Simulation summary

At the HSE06 hybrid DFT level, Y6Bi17FeO36 [P1] shows a calculated energy band gap of 3.26 eV.